Simulation summary

| compound | space group | case | method | remark | result |
|---|---|---|---|---|---|
| CdZnSeTe | Pmn2_1 | In atom occupying a Zn lattice site (In_Zn), 1-in-8 replacement | LDA | doubtful: it includes the strain energy of another functional's geometry | substitution energy 0.8 eV |
| Si3C | R3 | neutral C vacancy (V_C) (site 1 of 3), 48-atom supercell | GFN1-xTB (tight binding) | - | calculated width of the largest electronic gap close to E_F 0.213 eV; calculated electronic gap between occupied and empty levels 0.000 eV |
| MgV4GaC2 | P-6m2 | (11-20) surface, 4.4 Å film | HSE06 | - | calculated band gap 0.0 eV |
| Sc4C3 (scandium carbide) | I-43d | Pb atom occupying a Sc lattice site (Pb_Sc), 1-in-16 replacement | LDA | doubtful | total magnetization of the cell 0.000 μB; largest on-site spin moment 0.000 μB |
| HfZr2PtSe8 | P2/m | Te substituting for Se (next to 2 Pt and 1 Zr), 1 in 16 | HSE06+D3(BJ) | - | calculated width of the largest electronic gap close to E_F 1.097 eV; calculated electronic gap between occupied and empty levels 1.097 eV |
| IrPdSi2 | P21/m | (010) surface, 10.5 Å film | r2SCAN+SOC | - | work function 4.8 eV |
| Sr3MoO6 (strontium molybdenum oxide) | R-3 | - | PBEsol | - | calculated width of the largest electronic gap close to E_F 2.599 eV; calculated electronic gap between occupied and empty levels 2.599 eV |
| Zr2Co3Al | P63/mmc | (10-10) surface, 4.4 Å film | r2SCAN+rVV10 | - | magnetization M 0.5 Bohr magnetons per atom |
| TlMnCl3 (thallium manganese chloride) | Pnma | - | HSE06 | - | magnetization M 1.0 Bohr magnetons per atom |
| Hf-Mo-Ru compound Hf2MoRu | P4/mmm | Mn atom occupying a Ru lattice site (Mn_Ru), 1-in-8 replacement | PBEsol | - | substitution energy 1.4 eV |
| Sc-Co-In compound Sc5Co2In4 | Pbam | (100) slab, 3.7 Å slab | PBEsol | - | work function 3.3 eV |
| Bi2PoSe2 | R3m | - | rVV10 | - | second-order elastic constant C33 51.11 GPa; second-order elastic constant C44 25.53 GPa; Voigt-Reuss-Hill Poisson ratio ν_VRH 0.271 |